First-principles data

Chlorine replacing oxygen (Cl_O) in magnesium ditantalate in #60 (site 8d at 0.08 0.12 0.59) was studied in r2SCAN with HSE06 band edges (remark: further charges may be stable), where its transition level above valence band (+1/0) equals 4.23 eV and its transition level below conduction band (+1/0) equals 1.53 eV.
Within DD-RSH-CAM, magnesium replacing zirconium (Mg_Zr) in polar orthorhombic zirconium(IV) oxide is found to have a transition level above valence band (+2/+1) of 0.53 eV, a transition level below conduction band (+2/+1) of 5.92 eV, a transition level above valence band (+1/0) of 1.75 eV, a transition level below conduction band (+1/0) of 4.69 eV, a transition level above valence band (0/-2) of 2.09 eV and a transition level below conduction band (0/-2) of 4.35 eV.
Nitrogen replacing oxygen (N_O) in yttrium aluminium monoclinic in #14 (site 4e at 0.43 0.24 0.62) was studied in HSE06, where its transition level above valence band (+3/+2) equals 1.22 eV, its transition level below conduction band (+3/+2) equals 4.82 eV, its transition level above valence band (0/-1) equals 2.32 eV and its transition level below conduction band (0/-1) equals 3.72 eV.
Within HSE06, Dy on Cu's site in cubic Cu3N (remark: further charges may be stable; 4f levels left out) is found to have a transition level above valence band (+2/+1) of 0.79 eV, a transition level below conduction band (+2/+1) of 0.07 eV, a transition level above valence band (+1/0) of 0.85 eV and a transition level below conduction band (+1/0) of 0.02 eV.